Computed values

Calculations on a nearest-neighbor Mg_Si–P_C pair in 4H-silicon carbide (on the quasi-cubic site of C and the quasi-cubic site of Si, net spin 2 μB at charge +1 and 1 μB at charge 0) with r2SCAN meta-GGA (remark: the spin is unsure; this method missed its lab check) yield an ε(+/0) − Ev of 0.15 eV and an Ec − ε(+/0) of 2.46 eV.
Calculations on a nearest-neighbor C_O–Sn_Hf pair in monoclinic hafnium oxide [P2₁/c] (4-fold Hf-coordinated O site, mean distance 2.20 Å, total magnetic moment 2 μB for q = 0 and 1 μB for q = -1, metastable configuration for q = 0) with DD-r2SCAN (remark: one charge is never the lowest (negative U)) yield an ε(0/-) − Ev of 3.12 eV and an Ec − ε(0/-) of 3.46 eV.